[r2SCAN meta-GGA] hexagonal Ni2C (#189): density ρ = 8.386 g/cm³, cell length a = 5.238 Å, unit-cell parameter c = 3.236 Å, avg. NN distance at the C site (9 neighbors) = 2.152 Å